Calculated properties

Formula, Symmetry, Theory, Calculated bandgap energy [eV], observed
ω-titanium, -, WC, 0.0, "Ti (hexagonal): band gap 0 eV (a metal, no gap)"
B3N2As, I-4m2, HSE06@PBE, 1.6, -